MgNbNi$_2$ in Fm$\bar{3}$m by PBEsol (remark: without LO-TO splitting) -> maximum zone-center phonon frequency (no LO-TO splitting) 325 1/cm
Al$_3$Ni$_2$Pt in Cmmm by r2SCAN+rVV10 -> cell volume per atom 13 Å^3/atom
As$_4$Ga$_2$Sr$_3$ in C2/c by r²SCAN -> theoretical direct band gap 1.199 eV
RbNaSc2S4 in P-6m2 by r²SCAN -> E$_f$ -2.0 eV atom⁻¹
Ir$_3$Pd$_5$ in P4/mmm by r²SCAN -> density of states within about 0.2 eV of the Fermi energy 1.510 states/eV per atom
CoSi$_2$TaZr in C2/m by PBEsol -> density of states within about 0.2 eV of the Fermi energy 0.482 states/eV per atom
Br$_4$Cl$_2$IrK$_2$ in I4/mmm by MS-PBEl -> density of states within about 0.2 eV of the Fermi energy 0.633 states/eV per atom, degree of spin polarisation around E$_F$ -78.52 %, largest single-site spin moment (m$_{max}$) 0.619 μB
C$_3$Ga$_3$Sc in P6$_3$/mmc by r²SCAN -> effective mass of electrons 0.49 m0
V2N in P42/mnm by rev-vdW-DF2 -> E$_f$ -1.0 eV atom⁻¹ [experiment: V2N (P-31m): formation enthalpy -264.5 kJ/mol (298 K)]
Ni5Mn2Sb in I4/mmm by HSE06 (remark: doubtful) -> E$_f$ -0.2 eV atom⁻¹
At$_2$CIn$_2$ in P$\bar{3}$m1 by r2SCAN+D3(BJ) -> E$_f$ 0.2 eV atom⁻¹
MoSi$_2$W$_3$ in Fmm2, -1% uniaxial strain along [100] by r²SCAN -> maximum first-shell bond length around tungsten 3.195 Å, avg. transverse strain ε$_T$ 0.276 %
Pb4GeS2Se3 in R-3m by r²SCAN -> E$_f$ -0.6 eV atom⁻¹
δ′-NNb in P6$_3$/mmc, -1.5% uniaxial strain along [11-20] by optB88-vdW -> density of states within about 0.2 eV of the Fermi energy 0.205 states/eV per atom, avg. Fermi velocity v$_F$ 4.293 10⁵ m/s, strain energy per atom 3.793 meV atom⁻¹, uniaxial normal stress (compression negative) -7.646 GPa
Hf$_{11}$Ru in Immm, -2.4% biaxial strain in the (010) plane by MACE-MPA-0 (machine-learned potential) -> strain energy per atom 7.569 meV atom⁻¹, avg. in-plane stress (+ = tension) -2.253 GPa
PuSi in Pnma by GAM -> E$_f$ -0.5 eV atom⁻¹